HSE06+D3 predicts that In2Ga4Te5Se [Cm] (-3% biaxial strain in the (010) plane) has a longest distance from Se to its first shell of neighbours of 2.653 Å and a strain normal to the (010) plane of 1.040 %.